When a nanosheet of Sc<sub>2</sub>In<sub>2</sub>SeTe<sub>5</sub> is calculated with DFT-PBEsol, the mean distance to the nearest neighbour is 2.809 Å, the height between the outermost atoms is 6.872 Å, the lattice constant a is 4.050 Å, the lattice constant b is 7.309 Å and the mean distance from the Sc site to its 6 nearest neighbours is 2.885 Å. We ran DFT-PBE on Zr2NbN3 in P-3m1 (+3.6% biaxial strain in the (11-20) plane, other dimensions held) and found that its mean distance to the nearest neighbour is 2.300 Å, its shortest distance from Nb to its first shell of neighbours is 2.283 Å and its longest distance from Nb to its first shell of neighbours is 2.321 Å. We ran DFT-PBEsol on MoGeSi in I4mm, tetragonal ((001) biaxial strain, ε<sub>∥</sub> = +2%, ε<sub>⊥</sub> = 0) and found that its mean distance to the nearest neighbour is 2.629 Å, its shortest distance from Si to its first shell of neighbours is 2.612 Å and its longest distance from Si to its first shell of neighbours is 2.736 Å. We ran DFT-PBEsol on TiPtSi in F-43m, cubic (keeping the TiNiSi lattice) and found that its mean distance to the nearest neighbour is 2.389 Å and its mean distance from the Pt site to its 8 nearest neighbours is 2.389 Å. We ran DFT-PBEsol on ZrSiC<sub>2</sub> in P3m1, trigonal (keeping the TiSiC<sub>2</sub> lattice) and found that its mean distance to the nearest neighbour is 1.903 Å and its mean distance from the Zr site to its 4 nearest neighbours is 2.057 Å. We ran DFT-PBE on MgCr<sub>4</sub>S<sub>8</sub> in R3m, rhombohedral (under uniaxial strain of +4.5% in the [11-20] direction, other dimensions fixed) and found that its mean distance to the nearest neighbour is 2.390 Å, its shortest distance from Mg to its first shell of neighbours is 2.517 Å and its longest distance from Mg to its first shell of neighbours is 2.628 Å. We ran DFT-PBE on La3Ti2N3O4 in I-4m2 (+2% uniaxial strain along [110], other dimensions held) and found that its mean distance to the nearest neighbour is 2.163 Å, its shortest distance from Ti to its first shell of neighbours is 1.932 Å and its longest distance from Ti to its first shell of neighbours is 2.009 Å. We ran DFT-PBE on a nanosheet of GeSb<sub>2</sub>SeTe<sub>3</sub> (uniaxially strained by +2% along a shortest lattice vector) and found that its mean distance to the nearest neighbour is 2.927 Å, its height between the outermost atoms is 10.99 Å, its shortest distance from Se to its first shell of neighbours is 2.660 Å, its longest distance from Se to its first shell of neighbours is 2.714 Å and its transverse strain in the plane is -0.573 %. We ran DFT-PBE on LaYRh<sub>6</sub>Al<sub>4</sub> in P6/mmm, hexagonal (keeping the LaYRh<sub>6</sub>Sn<sub>4</sub> lattice) and found that its mean distance to the nearest neighbour is 2.768 Å and its mean distance from the Al site to its 6 nearest neighbours is 2.656 Å. We ran DFT-PBE on a nanosheet of Pt<sub>3</sub>Te<sub>2</sub> (biaxial strain ε<sub>∥</sub> = +2%) and found that its mean distance to the nearest neighbour is 2.654 Å, its height between the outermost atoms is 5.117 Å, its shortest distance from Te to its first shell of neighbours is 2.558 Å and its longest distance from Te to its first shell of neighbours is 2.797 Å. When Cs<sub>4</sub>SnGeBr<sub>12</sub> in R-3m, rhombohedral ([1-100], [0001] shear strain component = +3.38%) is calculated with DFT-PBEsol, the mean distance to the nearest neighbour is 2.824 Å, the shortest distance from Ge to its first shell of neighbours is 2.490 Å and the longest distance from Ge to its first shell of neighbours is 2.499 Å. When Ge5Si2C in P3m1 (+1% biaxial strain in the (0001) plane, other dimensions held) is calculated with DFT (LDA), the mean distance to the nearest neighbour is 2.228 Å, the shortest distance from Ge to its first shell of neighbours is 2.264 Å and the longest distance from Ge to its first shell of neighbours is 2.452 Å. When FeNi<sub>3</sub>B<sub>4</sub> in Pm, monoclinic ([010], [001] shear strain component = +1.8%) is calculated with DFT-PBEsol, the mean distance to the nearest neighbour is 1.933 Å, the shortest distance from B to its first shell of neighbours is 1.777 Å and the longest distance from B to its first shell of neighbours is 1.816 Å. We ran DFT-PBE on Pt<sub>4</sub>NiAl<sub>5</sub> in P3m1, trigonal (keeping the Pt<sub>4</sub>NiSi<sub>5</sub> lattice) and found that its mean distance to the nearest neighbour is 2.476 Å and its mean distance from the Al site to its first shell of neighbours is 2.549 Å. When TiPt<sub>2</sub>Pd in P4mm, tetragonal (keeping the TiCo<sub>2</sub>Pd lattice) is calculated with DFT-PBE, the mean distance to the nearest neighbour is 2.580 Å and the mean distance from the Pt site to its 12 nearest neighbours is 2.696 Å. When Ti2AlC in P63/mmc (on the lattice of V2AlC) is calculated with DFT-PBE, the mean distance to the nearest neighbour is 2.204 Å and the mean distance from the Ti site to its 3 nearest neighbours is 2.034 Å. When YInGa<sub>4</sub>Al<sub>2</sub>N<sub>8</sub> in Pm, monoclinic (under uniaxial strain of +2.4% in the [100] direction, other dimensions fixed) is calculated with DFT-PBEsol, the mean distance to the nearest neighbour is 1.959 Å, the shortest distance from Y to its first shell of neighbours is 2.134 Å and the longest distance from Y to its first shell of neighbours is 2.238 Å. When Nb<sub>3</sub>MoSe<sub>8</sub> in Pmm2, orthorhombic ((010) biaxial strain, ε<sub>∥</sub> = +3%, ε<sub>⊥</sub> = 0) is calculated with rev-vdW-DF2, the mean distance to the nearest neighbour is 2.604 Å, the shortest distance from Mo to its first shell of neighbours is 2.577 Å and the longest distance from Mo to its first shell of neighbours is 2.586 Å. When ScAlN<sub>2</sub> in P-6m2, hexagonal (keeping the GaAlN<sub>2</sub> lattice) is calculated with DFT-PBE, the mean distance to the nearest neighbour is 1.917 Å and the mean distance from the Sc site to its 3 nearest neighbours is 1.917 Å. We ran DFT-PBE on MgZn<sub>3</sub>O<sub>4</sub> in I-42m, tetragonal ((001) biaxial strain, ε<sub>∥</sub> = +1.5%, ε<sub>⊥</sub> = 0) and found that its mean distance to the nearest neighbour is 2.013 Å, its shortest distance from Zn to its first shell of neighbours is 2.026 Å and its longest distance from Zn to its first shell of neighbours is 2.026 Å. When HfN in P6<sub>3</sub>/mmc, hexagonal (under uniaxial strain of +3.6% in the [0001] direction, other dimensions fixed) is calculated with DFT-PBEsol, the mean distance to the nearest neighbour is 2.277 Å, the shortest distance from Hf to its first shell of neighbours is 2.277 Å and the longest distance from Hf to its first shell of neighbours is 2.277 Å. When In2GaPAs2 in P-4m2 (+2% biaxial strain in the (001) plane, other dimensions held) is calculated with DFT-PBEsol, the mean distance to the nearest neighbour is 2.549 Å, the shortest distance from Ga to its first shell of neighbours is 2.462 Å and the longest distance from Ga to its first shell of neighbours is 2.513 Å. When MgCdCu<sub>2</sub>O<sub>4</sub> in Pm, monoclinic ([010], [100] shear strain component = +1.2%) is calculated with DFT-PBEsol, the mean distance to the nearest neighbour is 1.968 Å, the shortest distance from Mg to its first shell of neighbours is 1.975 Å and the longest distance from Mg to its first shell of neighbours is 1.995 Å. When SnCdTe2 in R-3m (+2.25% shear strain between [0001] and [11-20]) is calculated with DFT-PBEsol, the mean distance to the nearest neighbour is 3.014 Å, the shortest distance from Sn to its first shell of neighbours is 3.100 Å and the longest distance from Sn to its first shell of neighbours is 3.138 Å. We ran DFT-PBE on AgCu<sub>2</sub>AuSn<sub>2</sub> in I4mm, tetragonal ((100) biaxial strain, ε<sub>∥</sub> = +2%, ε<sub>⊥</sub> = 0) and found that its mean distance to the nearest neighbour is 2.763 Å, its shortest distance from Cu to its first shell of neighbours is 2.701 Å and its longest distance from Cu to its first shell of neighbours is 3.004 Å. When NbSn<sub>3</sub>Se<sub>8</sub> in P-6m2, hexagonal (keeping the NbMo<sub>3</sub>Se<sub>8</sub> lattice) is calculated with PBE+D3(BJ), the mean distance to the nearest neighbour is 2.734 Å and the mean distance from the Sn site to its 6 nearest neighbours is 2.802 Å. When HfZrO4 in P21/m (+1% uniaxial strain along [100], other dimensions held) is calculated with DFT-PBEsol, the mean distance to the nearest neighbour is 2.060 Å, the shortest distance from Hf to its first shell of neighbours is 2.054 Å and the longest distance from Hf to its first shell of neighbours is 2.060 Å. We ran DFT-PBE on Ti<sub>4</sub>Ni<sub>3</sub>P<sub>8</sub> in P-4m2, tetragonal ((001) biaxial strain, ε<sub>∥</sub> = -2.4%, ε<sub>⊥</sub> = 0) and found that its mean distance to the nearest neighbour is 2.351 Å, its shortest distance from Ni to its first shell of neighbours is 2.153 Å and its longest distance from Ni to its first shell of neighbours is 2.404 Å. When Sr<sub>2</sub>TiMnO<sub>6</sub> in Fm-3m, cubic ((001) biaxial strain, ε<sub>∥</sub> = +2.4%, ε<sub>⊥</sub> = 0) is calculated with DFT (LDA), the mean distance to the nearest neighbour is 2.061 Å, the shortest distance from Ti to its first shell of neighbours is 1.926 Å and the longest distance from Ti to its first shell of neighbours is 1.977 Å. When a nanosheet of GeScSbSe<sub>4</sub> is calculated with rev-vdW-DF2, the mean distance to the nearest neighbour is 2.698 Å, the height between the outermost atoms is 10.26 Å, the lattice constant a is 3.926 Å and the mean distance from the Sc site to its 6 nearest neighbours is 2.735 Å. We ran DFT-r2SCAN on a nanosheet of SnSSe (uniaxially strained by +2.4% along a shortest lattice vector) and found that its mean distance to the nearest neighbour is 2.613 Å, its height between the outermost atoms is 3.014 Å, its shortest distance from S to its first shell of neighbours is 2.581 Å, its longest distance from S to its first shell of neighbours is 2.629 Å and its transverse strain in the plane is -0.623 %. When GeSiO<sub>4</sub> in P-42<sub>1</sub>m, tetragonal (keeping the SnSiO<sub>4</sub> lattice) is calculated with DFT-PBE, the mean distance to the nearest neighbour is 1.877 Å and the mean distance from the Ge site to its 6 nearest neighbours is 1.995 Å.